When Al substituting for Co at the Σ5 (310)[001] symmetric tilt grain boundary in fluorite CoSi2 (1.12 solute atoms per nm²) is calculated with PBEsol (remark: not checked against measurements; a lower structure may exist), the segregation energy from the same sort of site in bulk CoSi2 (negative if bound) at the most stable site is -2.19 eV.